Computed values

According to r2SCAN, C₂H₁₀CrN₂O₄ (P2₁2₁2₁) has a r²SCAN bandgap excluding SOC of 3.55 eV. According to r2SCAN, N₂NiSr₂ (I4/mmm) has an average QTAIM atomic volume of Sr of 18.1 Å^3, an average QTAIM atomic volume of Ni of 19.0 Å^3 and an average QTAIM atomic volume of N of 17.8 Å^3. According to r2SCAN, Mn₆NbV₅ (Cmmm) has an average QTAIM atomic volume of Nb of 15.4 Å^3, an average QTAIM atomic volume of V of 11.7 Å^3 and an average QTAIM atomic volume of Mn of 14.9 Å^3. According to r2SCAN+rVV10, ordered Mg₀.₂₅Hg₀.₇₅Te (Pmn2₁) has an elastic stiffness constant C11 of 58.7 GPa, an elastic stiffness constant C12 of 35.5 GPa, an elastic stiffness constant C13 of 28.2 GPa, an elastic stiffness constant C22 of 58.8 GPa, an elastic stiffness constant C23 of 28.2 GPa and an elastic stiffness constant C33 of 71.8 GPa. At the HSE06 level, C₈H₁₂NO₅PS₂ (P2₁/m) shows a calculated smallest valence-to-conduction band separation at the same k-point of 5.30 eV and a calculated energy gap including spin-orbit interaction of 5.27 eV. At the r2SCAN+U level, CoO₄SnZn (Imma) shows a total magnetic moment per atom of 0.00 Bohr magnetons per atom. According to r2SCAN+rVV10, Cl₆Cs₂Ta (Fm3̄m) has an opposite-spin valence band edge below the VBM of 3.15 eV and an opposite-spin conduction band edge above the CBM of 0.39 eV. According to r2SCAN, Sr₃Zn₄ (Cmcm) has a hyperbolic window width of 0.00 eV and an average imaginary part of the interband relative permittivity (800–2500 nm) of 36.